shorted thin-film capacitor of wurtzite-structured Al$_{0.67}$Sc$_{0.33}$N(0001) with Si-terminated CoSi$_{2}$(111) as top and bottom electrodes, 8 cation planes thick, ordered alloy with zigzag chains of the rarer cation, fluorite-type CoSi2 strained to fit the film, abrupt single-domain model, at the interface that the polarization points toward by r²SCAN+rVV10 (remark: not checked against measurements; an electrode reconstructed) => areal density of contacts from the film's Al to the electrode's Si 7.2 per nm², shortest length of contacts from the film's Al to the electrode's Si 2.64 Å, mean length of contacts from the film's Al to the electrode's Si 2.67 Å, areal density of contacts from the film's Sc to the electrode's Si 9.6 per nm², shortest length of contacts from the film's Sc to the electrode's Si 2.71 Å, mean length of contacts from the film's Sc to the electrode's Si 3.05 Å